compound	functional	remark	result
bcc Cs(110)/hexagonal InN(11-20) interface	r2SCAN+rVV10	this method failed a lab check: work of separation	work of separation 0.83 J/m²
Ag(111) coating on PbWO4(101) (scheelite type)	r2SCAN+rVV10	this method failed a lab check: a work of adhesion's change between two substrates	work of separation 0.54 J/m²; work of adhesion (limited to the metal's work of cohesion) 0.54 J/m²; contact angle (CA) 125 °
hexagonal Pd2Si(11-21)/rock-salt ThSe(100) interface	r2SCAN+rVV10	-	work of separation 1.87 J/m²; shortest nearest-neighbour distance across the interface 2.74 angstrom; CPD 2.38 eV
bilayer Nb3IrSe8	r2SCAN+rVV10	this method failed a lab check: work of separation	work of separation 0.345 J/m²
hexagonal Nb2AlC(0001)/rhombohedral Y6WO12(11-20) interface	r2SCAN+rVV10	this method failed a lab check: work of separation	work of separation 1.48 J/m²
zinc-blende AlSb(110)/cubic TlBr(110) interface	r2SCAN+rVV10	-	work of separation 0.40 J/m²; shortest nearest-neighbour distance across the interface 2.45 angstrom; dipole potential step across the interface 0.75 eV
tetragonal TiAl(101)/orthorhombic Cu2CdGeS4(010) interface	r2SCAN+rVV10	this method failed a lab check: work of separation	work of separation 1.87 J/m²
I41/amd GdVO4(100) on Fdd2 Ba3P4(010)	r2SCAN+rVV10	-	work of separation 0.75 J/m²; shortest nearest-neighbour distance across the interface 2.66 angstrom; dipole potential step across the interface 1.33 eV
TiSi2(111) [Fddd]/monoclinic HfO2(11-1) interface	r2SCAN+rVV10	this method failed a lab check: work of separation	work of separation 0.90 J/m²
P-4m2 AlInP2(100) [zincblende (110)] on Pmc21 ScAlN2(110) [wurtzite (10-10)]	r2SCAN+rVV10	-	work of separation 1.40 J/m²; shortest nearest-neighbour distance across the interface 1.76 angstrom; dipole potential step across the interface 2.22 eV
Pm-3m ThRh3(100) on Pnma MgB4(101)	r2SCAN+rVV10	this method failed a lab check: work of separation	work of separation 4.03 J/m²
bilayer TiOCl	r2SCAN+rVV10	-	work of separation 0.224 J/m²; in-plane interlayer spring constant per unit area (k∥) 18.8 GPa/nm; interlayer gap between outermost atomic planes 2.636 angstrom
tetragonal Ba2HfS4(001)/orthorhombic ScAlN2(010) [wurtzite (10-10)] interface	r2SCAN+rVV10	-	work of separation 1.61 J/m²; shortest nearest-neighbour distance across the interface 2.59 angstrom; dipole potential step across the interface -0.42 eV
hexagonal C(0001)/orthorhombic Y3GaO6(110) interface	r2SCAN+rVV10	this method failed a lab check: work of separation	work of separation 0.38 J/m²
hexagonal C(0001)/orthorhombic Y3Ge5(010) interface	r2SCAN+rVV10	-	work of separation 0.43 J/m²; shortest nearest-neighbour distance across the interface 2.89 angstrom; CPD 0.71 eV
perovskite YScO3(110)/ilmenite-type CaSnO3(0001) interface	r2SCAN+rVV10	-	work of separation 1.65 J/m²; shortest nearest-neighbour distance across the interface 2.22 angstrom; dipole potential step across the interface 1.31 eV
Pd(001) coating on ZrO2(110) (polar orthorhombic hafnia structure)	r2SCAN+rVV10	this method failed a lab check: a work of adhesion's change between two substrates	work of separation 1.55 J/m²; work of adhesion (limited to the metal's work of cohesion) 1.55 J/m²; contact angle (CA) 105 °
rhombohedral Bi(0001)/hexagonal Zn(0001) interface	r2SCAN+rVV10	-	work of separation 0.58 J/m²; shortest nearest-neighbour distance across the interface 2.92 angstrom; CPD -0.11 eV
bilayer LuSe3	r2SCAN+rVV10	this method failed a lab check: work of separation	work of separation 0.385 J/m²
orthorhombic Ti6Ge5(011)/rhombohedral KTbS2(10-14) interface	r2SCAN+rVV10	this method failed a lab check: work of separation	work of separation 1.16 J/m²
fcc Co(100)/tetragonal Ba2OTe(001) interface	r2SCAN+rVV10	this method failed a lab check: work of separation	work of separation 0.83 J/m²
tetragonal HfSiS(001)/A15 Nb3Au(100) interface	r2SCAN+rVV10	-	work of separation 2.38 J/m²; shortest nearest-neighbour distance across the interface 2.58 angstrom; CPD 0.28 eV
cubic SrN2O6(110)/cubic Li3Sb(110) interface	r2SCAN+rVV10	-	work of separation 0.58 J/m²; shortest nearest-neighbour distance across the interface 2.00 angstrom; dipole potential step across the interface -0.44 eV
cubic SiC2N4(100)/orthorhombic Ba2ZnAs2(010) interface	r2SCAN+rVV10	-	work of separation 0.43 J/m²; shortest nearest-neighbour distance across the interface 2.77 angstrom; dipole potential step across the interface 2.86 eV